Calculated properties

* ZrTiO4 (space group I-4m2), +0.8% biaxial strain in the (001) plane: PET-OMAD-S (machine-learned potential) E_strained − E_unstrained 1.359 meV/atom, half-trace of the in-plane stress tensor (compression negative) 2.141 GPa
* GaO₃Sc (space group R32, #155): PBEsol mass density 5.058 g cm⁻³, average nearest-neighbour interatomic distance 1.994 Å, cell parameter a 5.154 Å, unit-cell parameter c 13.93 Å, ⟨d_NN⟩ (Sc site, 6-fold coordination) 2.111 Å
* Mo₃ReS₈ (space group P-6m2, #187), uniaxial strain ∥ [1-100]: -4.5%, transverse dimensions constant: GFN1-xTB (tight binding) (remark: doubtful: it relaxed to a cell whose proportions differ from the given one's by over 8%) average DOS within approximately ±0.4 eV of the Fermi level 0.218 states/eV per atom, E_strained − E_unstrained 16.32 meV/atom, σ_uniaxial (tensile > 0) -6.715 GPa
* HfZr5N6 (space group Cm): PBEsol formation energy from the elements -1.93 eV per atom